| Compound | Space group | Case | Functional | Remark | Result |
|---|---|---|---|---|---|
| PtLaBa | P4/nmm | - | DFT-r2SCAN | - | elastic tensor component C44 2.35 GPa; νH 0.403 |
| HgSr2AsSb | Cmc2_1 | +0.5% biaxial strain in the (001) plane | DFT-PBEsol | - | calculated energy gap 0.00 eV |
| PdAg2O2 | Immm | -1% biaxial strain in the (010) plane | DFT-HSE06 | - | calculated Eg (direct) 2.204 eV |
| CoMoTiHf | P4mm | - | DFT-PBEsol | without LO-TO splitting | highest optical phonon frequency at Γ 266 cm⁻¹ |
| ordered Cd0.25Hg0.75Te | I-42m | +2% biaxial strain in the (100) plane | PET-OMAD-S (machine-learned potential) | - | E_strain 2.426 meV per atom; mean biaxial stress (tension positive) 0.595 GPa |
| Ba2GeTe3 | P-3m1 | on the lattice of Ba2SnTe3 | DFT-r2SCAN | - | elastic tensor component C33 48.08 GPa; elastic tensor component C44 24.71 GPa; νH 0.232; isotropic aggregate VP 3.218 km/s; shear sound speed (polycrystalline) 1.902 km/s; Debye temperature from elastic constants 183.1 K |
| anti-Ruddlesden–Popper Ca4As2O | I4/mmm | - | DFT-PBEsol | - | K0 62 GPa |
| Cu4Si2TeSe5 | Cm | - | DFT-HSE06 | - | mean atomic volume 21.9 Å3/atom |